Calculated properties

crystal, case, theory, remark, F height above the topmost atoms of the clean surface [Å], r(F–nearest Si) [Å], r(F–nearest Co) [Å], r(F···F) to the closest other F in the layer [Å], net charge on fluorine (Bader partitioning) [e]
the transition state for diffusion of F into the Si-terminated CoSi2(111) surface, "the most weakly bound atom of an adsorbed layer of 4.0 F atoms/nm² (2 per cell), with the others left on the surface, between its most stable site up to 2.58 Å deep and that 2.58 to 5.16 Å deep", rev-vdW-DF2, "a whole plane shifted sideways, so it may depend on the slab's size; the saddle leads to a state with a displaced host atom", -2.87, 1.72, 1.96, 5.65, -0.91